compound & symmetry & system & method & remark & result \\
\hline
PtSn/ZrO2 & - & - & r2SCAN with HSE06 band edges & a learned potential made the glass; doubtful & Φ_Bp 3.51 eV \\
film of tetragonal MgF2(101) on hexagonal WS2(0001) & - & - & r2SCAN+rVV10 & - & work of interfacial separation 0.280 J/m2; shortest interatomic distance across the interface 2.91 Å; interface dipole Δ 0.199 eV \\
I-42d CuInSe2(110) on P-4m2 AlInAs2(112) [zincblende (110)], fit 2 & - & - & r2SCAN+rVV10 & - & work of interfacial separation 1.33 J/m2; shortest interatomic distance across the interface 2.35 Å; interface dipole Δ 0.109 eV \\
inverse perovskite Ti3AlN & - & - & r²SCAN & - & K_0 174 GPa \\
TiNi9Ge2 & #65 & - & r²SCAN & - & net magnetization 0.00 μB/atom \\
film of trigonal MgCl2(0001) on zinc-blende ZnTe(110) & - & - & r2SCAN+rVV10 & - & work of interfacial separation 0.137 J/m2; shortest interatomic distance across the interface 3.65 Å; interface dipole Δ -0.0473 eV \\
cubic SrSe(100)/anti-Ruddlesden-Popper Ca4P2O(001) heterojunction, coincidence cell 2 & - & - & r2SCAN+rVV10 with HSE06 band edges & - & valence band offset (film relative to the substrate) -1.10 eV; conduction band offset (film relative to the substrate) -0.195 eV \\
film of tetragonal MgF2(101) on orthorhombic BaI2(001) & - & - & r2SCAN+rVV10 & - & work of interfacial separation 0.449 J/m2; shortest interatomic distance across the interface 2.69 Å; interface dipole Δ 0.152 eV \\
cubic KCl(100)/rhombohedral Al2O3(01-12) heterojunction & - & - & r2SCAN+rVV10 with HSE06 band edges & - & valence band offset (film relative to the substrate) -0.472 eV; conduction band offset (film relative to the substrate) -2.07 eV \\
film of rock-salt LiF(100) on trigonal BaZnO2(10-10) & - & - & r2SCAN+rVV10 & - & work of interfacial separation 0.591 J/m2; shortest interatomic distance across the interface 1.96 Å; interface dipole Δ -0.463 eV \\
ferroelectric orthorhombic ZrO2(110)/cubic CdS(110) heterojunction & - & - & r2SCAN+rVV10 with HSE06 band edges & - & valence band offset (film relative to the substrate) -1.30 eV; conduction band offset (film relative to the substrate) 2.10 eV \\
ZnCdSe (Zn fraction 0.3125)/Zn0.375Mg0.625Se0.875Te0.125 interface (substrate: InP(001)) & - & - & HSE06 + SOC & - & conduction band offset (second layer relative to the first layer) 0.833 eV; valence band offset (first layer relative to the second layer) 0.185 eV; calculated energy gap of the first layer 1.56 eV; calculated energy gap of the second layer 2.57 eV \\
AgBiP2Se6 bilayer & - & - & r2SCAN+rVV10 & this method failed a lab check: work of separation & interlayer separation energy 0.261 J/m2 \\
ScSi on Si(001) & - & - & r2SCAN with HSE06 band edges & - & Φ_Bn 0.264 eV; Φ_Bp 0.855 eV \\
HfNi4Be2Si2 & #123 & - & r²SCAN & - & ρ_calc 8.00 g cm⁻³; decomposition energy (negative if stable) 44 meV atom⁻¹; E_coh per atom 5.26 eV/atom; electronic density of states at the Fermi level N(E_F) 0.49 per eV per atom \\
film of trigonal HfTe2(0001) on rhombohedral Al2O3(0001) & - & - & r2SCAN+rVV10 & this method failed a lab check: work of separation & work of interfacial separation 0.383 J/m2 \\
tetragonal ZnF2(101)/rhombohedral La4Ti3O12(01-12) heterojunction, coincidence cell 2 & - & - & r2SCAN+rVV10 with HSE06 band edges & - & valence band offset (film relative to the substrate) -1.45 eV; conduction band offset (film relative to the substrate) 0.209 eV \\
Er2Ta3Ir15 & #123 & partner: Cu(001) & GGA-PBEsol & - & interfacial work of adhesion W_a to (001)-oriented copper, computed with the PBEsol functional 3.67 J/m2; PBEsol wetting ratio with Cu(001) 1.00 \\
orthorhombic SrZnO2(001)/rhombohedral La4Ti3O12(0001) heterojunction & - & - & r2SCAN+rVV10 with HSE06 band edges & - & valence band offset (film relative to the substrate) 0.231 eV; conduction band offset (film relative to the substrate) -0.409 eV \\
Fm-3m Ag(111) on P-3m1 MgCl2(0001) & - & - & r2SCAN+rVV10 & this method failed a lab check: work of separation & work of interfacial separation 0.282 J/m2 \\
rhombohedral InSe(0001)/rhombohedral KLuS2(0001) heterojunction & - & - & r2SCAN+rVV10 with HSE06 band edges & - & valence band offset (film relative to the substrate) -1.36 eV; conduction band offset (film relative to the substrate) -3.52 eV \\
Tl on amorphous Al2O3 & - & - & r²SCAN & a learned potential made the glass & separated-electrode WF 3.44 eV; rigid work of separation 0.296 J/m2 \\
Mn2Fe3Be & #194 & - & r²SCAN & - & volume 11.9 Å³/atom \\
ScHf3N4 & #221 & - & r²SCAN & - & shear modulus 184 GPa; Young's modulus 449 GPa \\